First-principles data

- LiSnH (space group No. 11): PBEsol mean distance d_avg of the 3 nearest atoms from the Li site 2.160 angstrom
- La3Li2Ga2 (space group No. 12): r²SCAN mean distance d_avg of the 3 nearest atoms from the Li site 2.880 angstrom
- La4Li4SiGe3 (space group No. 5): PBEsol mean distance d_avg of the 3 nearest atoms from the Li site 2.455 angstrom